Computed values

WO3 (space group P2_1/c), B(i)
functional: DFT-r2SCAN
dNN(B–O) at q = +3: 1.36 Å

polar orthorhombic ZrO2, B(Zr)
functional: DD-RSH-CAM
dNN(B–O) at q = +3: 1.34 Å
boron displacement from the lattice site in the +3 charge state: 1.24 Å
dNN(B–O) at q = +2: 1.41 Å
boron displacement from the lattice site in the +2 charge state: 1.17 Å
dNN(B–O) at q = +1: 1.46 Å
boron displacement from the lattice site in the +1 charge state: 1.01 Å

tetragonal rutile SnO2, B(i)
functional: DFT-HSE06
dNN(B–O) at q = +3: 1.50 Å

sinoite (Si2ON2), B(i)
functional: DD-RSH-CAM
dNN(B–O) at q = -3: 1.44 Å

B-Nb2O5 (space group C2/c), interstitial B
functional: DFT-r2SCAN
dNN(B–O) at q = +3: 1.36 Å
dNN(B–O) at q = +2: 1.36 Å

A-La2O3, B(i)
functional: DD-RSH-CAM
dNN(B–O) at q = +3: 1.36 Å
dNN(B–O) at q = -1: 1.36 Å
dNN(B–O) at q = -3: 1.41 Å

monoclinic HfO2 (space group P2_1/c), B(O), Wyckoff 4e, neighbour shell 3 × Hf + 1 × O, d_avg = 2.19 Å
functional: DFT-HSE06
dNN(B–O) at q = +5: 1.43 Å
boron displacement from the lattice site in the +5 charge state: 2.23 Å
dNN(B–O) at q = +3: 1.50 Å
boron displacement from the lattice site in the +3 charge state: 1.38 Å
dNN(B–O) at q = +1: 1.54 Å
boron displacement from the lattice site in the +1 charge state: 1.36 Å

MgO (space group Fm-3m), B on O's site
functional: DFT-HSE06
dNN(B–O) at q = +5: 1.36 Å
boron displacement from the lattice site in the +5 charge state: 2.11 Å
dNN(B–O) at q = +4: 1.42 Å
boron displacement from the lattice site in the +4 charge state: 1.98 Å
dNN(B–O) at q = +3: 1.51 Å
boron displacement from the lattice site in the +3 charge state: 1.83 Å

rhombohedral BaTiO3, B(O)
functional: DFT-r2SCAN
dNN(B–O) at q = +5: 1.38 Å
boron displacement from the lattice site in the +5 charge state: 2.50 Å
dNN(B–Ti) at q = -2: 2.06 Å
boron displacement from the lattice site in the -2 charge state: 0.05 Å
dNN(B–Ti) at q = -3: 2.02 Å
boron displacement from the lattice site in the -3 charge state: 0.03 Å